Computed values

## Mg2SiGeO6 in Cm
SevenNet-0 (machine-learned potential) results
shear modulus (Hill average): 64.83 GPa
Young's modulus (Hill average): 161.4 GPa
highest zone-centre vibration of the computed cell: 976.9 cm⁻¹
energy of mixing from MgGeO3 and MgSiO3 in the C2/m structure: 11.14 meV/atom
Poisson's ratio (Hill average): 0.245
longitudinal speed of sound in a polycrystal: 7.152 km/s

## BaSrCa₂Nb₄O₁₂ in #107
GGA-PBEsol results
formation energy: -2.9 eV per atom

## CeAsS in #129
r²SCAN results
density of states within about 0.4 eV of the Fermi level: 1.280 states/eV per atom
spin polarisation near the Fermi level: 81.83 %
largest spin moment on one atom: 0.714 μB

## ordered Al₀.₇₅In₀.₂₅P in #215, neutral In antisite on the Al site (InAl), 32-atom supercell, elemental reference states
r²SCAN results
remark: doubtful: it includes the strain energy of another functional's geometry
formation energy: 0.8 eV

## SnGe in Imm2
GGA-PBEsol results
density of states within about 0.4 eV of the Fermi level: 0.111 states/eV per atom

## AgCuAs2Te2 in Pmn21, (100) surface, 8.7 Å film
GGA-PBE results
surface energy: 0.2 J/m²

## InGaPAs in R3m, neutral Ga-on-In antisite, 28-atom cell, from the pure elements
PET-OMAD-S (machine-learned potential) results
formation energy: -0.3 eV

## ordered Hf₀.₅Zr₀.₅O₂ in #7, (010)-oriented surface, 15.9 Å slab
PBE0@PBE results
electron affinity: 2.4 eV